When SnPtS<sub>4</sub> (C2/m, No. 12) is calculated with PET-MAD-S 1.6+D3(BJ) (machine-learned potential), the shear modulus (Hill average) is 26.73 GPa, the Young's modulus (Hill average) is 66.73 GPa and the Poisson's ratio (Hill average) is 0.248. When Al3BP2As2 (Pmm2) is calculated with MACE-MPA-0 (machine-learned potential), the shear modulus (Hill average) is 39.77 GPa, the Young's modulus (Hill average) is 104.3 GPa, the Poisson's ratio (Hill average) is 0.311, the Vickers hardness (empirical estimate) is 6.005 GPa, the longitudinal speed of sound in a polycrystal is 6.726 km/s and the transverse speed of sound in a polycrystal is 3.524 km/s. We ran PET-MAD-S 1.6 (machine-learned potential) on GaAlPSb (Pmm2) and found that its shear modulus (Hill average) is 35.64 GPa and its Young's modulus (Hill average) is 89.85 GPa. We ran MACE-MPA-0 (machine-learned potential) on Nb<sub>2</sub>Cd<sub>3</sub>Sb<sub>4</sub> (P-43m, No. 215) and found that its shear modulus (Hill average) is 15.70 GPa, its Young's modulus (Hill average) is 43.14 GPa, its elastic constant C11 is 73.61 GPa, its elastic constant C12 is 48.82 GPa, its elastic constant C44 is 18.38 GPa and its Poisson's ratio (Hill average) is 0.374.